## TaV₃Se₁₀ in Pm
r²SCAN+rVV10 results
remark: doubtful: it includes the strain energy of another functional's geometry
formation energy: -0.4 eV per atom